Relaxed structures from a DFT study of the etch step *Mg + *OH + HF(g) → *Mg-F + H2O(g) (HF turning OH into H2O; once the site has reacted with 1 HF) on bare MgO(100)

They can include metastable forms, forms that only their symmetry keeps from distorting, and reference structures, such as a clean host or a free molecule. Many lattices were held, and may come from another functional. Learned potentials proposed many of the starting structures, and made any amorphous part.

A slab (1 F, 1 H, 48 Mg and 48 O atoms), relaxed in r2SCAN+rVV10 with the first 32 atoms held:
98
Lattice="11.8655 0 0 0 11.8655 0 0 0 20" pbc="T T F"
O 1.464 1.476 6
O 4.431 1.476 6
O 7.397 1.476 6
O 10.364 1.476 6
Mg 2.948 2.96 6.04
Mg 5.915 2.96 6.04
Mg 8.881 2.96 6.04
Mg 11.847 2.96 6.04
O 1.464 4.442 6
O 4.431 4.442 6
O 7.397 4.442 6
O 10.364 4.442 6
Mg 2.948 5.926 6.04
Mg 5.915 5.926 6.04
Mg 8.881 5.926 6.04
Mg 11.847 5.926 6.04
O 1.464 7.408 6
O 4.431 7.408 6
O 7.397 7.408 6
O 10.364 7.408 6
Mg 2.948 8.892 6.04
Mg 5.915 8.892 6.04
Mg 8.881 8.892 6.04
Mg 11.847 8.892 6.04
O 1.464 10.375 6
O 4.431 10.375 6
O 7.397 10.375 6
O 10.364 10.375 6
Mg 2.948 11.859 6.04
Mg 5.915 11.859 6.04
Mg 8.881 11.859 6.04
Mg 11.847 11.859 6.04
O 2.944 0.006 8.127
O 11.855 0 8.145
Mg 1.453 1.465 8.098
Mg 4.434 1.476 8.119
Mg 7.401 1.477 8.11
Mg 10.371 1.463 8.132
O 2.943 2.954 8.127
O 5.911 2.961 8.114
O 8.879 2.964 8.108
O 11.86 2.955 8.127
Mg 1.465 4.445 8.119
Mg 7.399 4.443 8.113
Mg 10.357 4.448 8.108
Mg 4.439 4.451 8.108
O 2.949 5.923 8.114
O 5.915 5.927 8.112
O 8.879 5.926 8.111
O 11.848 5.923 8.112
Mg 1.464 7.413 8.11
Mg 4.432 7.41 8.114
Mg 7.398 7.411 8.112
Mg 10.361 7.41 8.114
O 2.953 8.891 8.108
O 5.915 8.89 8.111
O 8.878 8.889 8.111
O 11.843 8.889 8.112
Mg 1.452 10.381 8.131
Mg 4.436 10.369 8.108
Mg 7.4 10.372 8.114
Mg 10.367 10.379 8.124
O 5.912 11.859 8.112
O 8.877 11.855 8.112
O 4.439 1.477 10.233
O 7.396 1.476 10.223
O 10.353 1.492 10.197
Mg 3.014 3.025 10.188
Mg 5.932 2.959 10.188
Mg 8.875 2.956 10.184
Mg 11.791 3.012 10.188
O 7.399 4.443 10.227
O 1.466 4.45 10.233
O 4.446 4.457 10.228
O 10.356 4.455 10.222
Mg 2.948 5.943 10.188
Mg 5.919 5.932 10.188
Mg 8.88 5.928 10.188
Mg 11.845 5.937 10.187
O 1.465 7.407 10.223
O 4.431 7.411 10.227
O 7.396 7.407 10.228
O 10.364 7.402 10.225
Mg 2.944 8.887 10.184
Mg 5.918 8.892 10.188
Mg 8.874 8.885 10.19
Mg 11.85 8.877 10.188
O 10.329 10.339 10.229
O 1.481 10.365 10.196
O 4.444 10.367 10.222
O 7.391 10.375 10.225
Mg 3.001 11.802 10.187
Mg 5.925 11.857 10.187
Mg 8.868 11.86 10.188
O 1.563 1.574 10.297
Mg 11.743 11.753 10.394
H 1.23 1.241 11.227
F 0.48 0.492 12.13

A slab (1 F, 1 H, 48 Mg and 48 O atoms), relaxed in r2SCAN+rVV10 with the first 32 atoms held:
98
Lattice="11.8655 0 0 0 11.8655 0 0 0 22.5" pbc="T T F"
O 1.464 1.476 6
O 4.431 1.476 6
O 7.397 1.476 6
O 10.364 1.476 6
Mg 2.948 2.96 6.04
Mg 5.915 2.96 6.04
Mg 8.881 2.96 6.04
Mg 11.847 2.96 6.04
O 1.464 4.442 6
O 4.431 4.442 6
O 7.397 4.442 6
O 10.364 4.442 6
Mg 2.948 5.926 6.04
Mg 5.915 5.926 6.04
Mg 8.881 5.926 6.04
Mg 11.847 5.926 6.04
O 1.464 7.408 6
O 4.431 7.408 6
O 7.397 7.408 6
O 10.364 7.408 6
Mg 2.948 8.892 6.04
Mg 5.915 8.892 6.04
Mg 8.881 8.892 6.04
Mg 11.847 8.892 6.04
O 1.464 10.375 6
O 4.431 10.375 6
O 7.397 10.375 6
O 10.364 10.375 6
Mg 2.948 11.859 6.04
Mg 5.915 11.859 6.04
Mg 8.881 11.859 6.04
Mg 11.847 11.859 6.04
O 2.943 0.006 8.127
O 11.855 0 8.145
Mg 1.453 1.465 8.099
Mg 4.434 1.476 8.118
Mg 7.401 1.476 8.109
Mg 10.371 1.463 8.131
O 2.942 2.953 8.128
O 5.911 2.961 8.113
O 8.88 2.963 8.108
O 11.86 2.954 8.128
Mg 1.465 4.445 8.118
Mg 7.399 4.443 8.112
Mg 10.358 4.448 8.107
Mg 4.439 4.451 8.107
O 2.949 5.923 8.113
O 5.915 5.926 8.111
O 8.879 5.926 8.11
O 11.847 5.923 8.111
Mg 1.464 7.413 8.109
Mg 4.432 7.41 8.112
Mg 7.399 7.411 8.111
Mg 10.361 7.41 8.112
O 2.953 8.891 8.107
O 5.915 8.89 8.11
O 8.878 8.888 8.11
O 11.843 8.889 8.111
Mg 1.452 10.381 8.13
Mg 4.436 10.369 8.107
Mg 7.4 10.372 8.113
Mg 10.367 10.378 8.123
O 5.913 11.858 8.111
O 8.877 11.854 8.112
O 4.439 1.476 10.231
O 7.396 1.476 10.221
O 10.353 1.492 10.196
Mg 3.014 3.025 10.189
Mg 5.933 2.958 10.187
Mg 8.875 2.956 10.183
Mg 11.791 3.011 10.189
O 7.399 4.443 10.225
O 1.465 4.45 10.231
O 4.446 4.456 10.226
O 10.356 4.455 10.221
Mg 2.947 5.943 10.187
Mg 5.919 5.931 10.187
Mg 8.88 5.927 10.186
Mg 11.845 5.937 10.186
O 1.465 7.407 10.221
O 4.431 7.41 10.225
O 7.397 7.407 10.226
O 10.364 7.402 10.223
Mg 2.944 8.886 10.183
Mg 5.918 8.891 10.187
Mg 8.874 8.885 10.189
Mg 11.85 8.877 10.187
O 10.329 10.338 10.227
O 1.481 10.364 10.196
O 4.444 10.366 10.221
O 7.391 10.375 10.223
Mg 3.002 11.802 10.188
Mg 5.925 11.857 10.186
Mg 8.868 11.86 10.188
O 1.563 1.573 10.301
Mg 11.743 11.752 10.396
H 1.23 1.24 11.232
F 0.477 0.489 12.134

A slab (2 F, 48 Mg and 47 O atoms), relaxed in r2SCAN+rVV10 with the first 32 atoms held:
97
Lattice="11.8655 0 0 0 11.8655 0 0 0 22.5" pbc="T T F"
O 1.464 1.476 6
O 4.431 1.476 6
O 7.397 1.476 6
O 10.364 1.476 6
Mg 2.948 2.96 6.04
Mg 5.915 2.96 6.04
Mg 8.881 2.96 6.04
Mg 11.847 2.96 6.04
O 1.464 4.442 6
O 4.431 4.442 6
O 7.397 4.442 6
O 10.364 4.442 6
Mg 2.948 5.926 6.04
Mg 5.915 5.926 6.04
Mg 8.881 5.926 6.04
Mg 11.847 5.926 6.04
O 1.464 7.408 6
O 4.431 7.408 6
O 7.397 7.408 6
O 10.364 7.408 6
Mg 2.948 8.892 6.04
Mg 5.915 8.892 6.04
Mg 8.881 8.892 6.04
Mg 11.847 8.892 6.04
O 1.464 10.375 6
O 4.431 10.375 6
O 7.397 10.375 6
O 10.364 10.375 6
Mg 2.948 11.859 6.04
Mg 5.915 11.859 6.04
Mg 8.881 11.859 6.04
Mg 11.847 11.859 6.04
Mg 1.453 1.477 8.031
O 11.861 0.009 8.143
Mg 4.434 1.475 8.105
Mg 7.397 1.477 8.104
Mg 10.369 1.475 8.123
O 11.861 2.941 8.145
O 2.957 2.964 8.107
O 5.907 2.96 8.111
O 8.866 2.971 8.099
Mg 1.446 4.42 8.144
Mg 7.401 4.445 8.108
Mg 10.376 4.422 8.138
Mg 4.438 4.454 8.098
O 2.942 5.921 8.126
O 5.915 5.929 8.111
O 8.885 5.924 8.12
O 11.85 5.918 8.131
Mg 1.461 7.409 8.121
Mg 4.43 7.408 8.118
Mg 7.404 7.409 8.115
Mg 10.364 7.407 8.125
O 2.943 8.895 8.125
O 5.914 8.887 8.111
O 8.885 8.891 8.12
O 11.849 8.898 8.131
Mg 1.445 10.396 8.143
Mg 4.438 10.364 8.098
Mg 7.401 10.37 8.108
Mg 10.373 10.395 8.138
O 8.865 11.845 8.098
O 2.956 11.853 8.106
O 5.907 11.857 8.111
F 1.697 1.475 9.991
O 10.248 1.474 10.127
O 4.411 1.475 10.235
O 7.36 1.475 10.216
Mg 3.027 3.028 10.163
Mg 5.926 2.961 10.182
Mg 8.849 2.952 10.169
O 7.391 4.444 10.223
O 4.448 4.455 10.222
Mg 2.95 5.932 10.198
Mg 5.92 5.929 10.186
Mg 8.88 5.923 10.198
Mg 11.842 5.914 10.205
O 1.465 7.408 10.242
O 4.432 7.408 10.233
O 7.397 7.408 10.231
O 10.366 7.408 10.237
Mg 2.948 8.883 10.198
Mg 5.922 8.888 10.186
Mg 8.879 8.892 10.198
Mg 11.842 8.901 10.205
O 4.447 10.36 10.221
O 7.389 10.373 10.222
Mg 3.026 11.788 10.162
Mg 5.923 11.856 10.182
Mg 8.846 11.863 10.169
O 1.473 4.386 10.271
O 10.349 4.441 10.266
O 1.47 10.43 10.271
O 10.348 10.374 10.266
Mg 11.738 0.03 10.451
Mg 11.74 2.919 10.45
F 0.242 1.475 11.839
